| compound | space group | method | electronic density of states at the Fermi level N(EF) [per eV per atom] |
|---|---|---|---|
| hexagonal RuSc6Ge2 | P-62m | r2SCAN | 0.53 |
| LiMn3Br8 | R-3m | r2SCAN+U+rVV10 | 0.73 |
| monoclinic In3Rh2Ca2 | C2/m | r2SCAN | 0.42 |
| YNiAl4 | Pmma | r2SCAN | 0.46 |